Computed values

hexagonal ZnCuAs (P63mc, #186) by PBEsol -> mean atomic volume 17.5 Å3/atom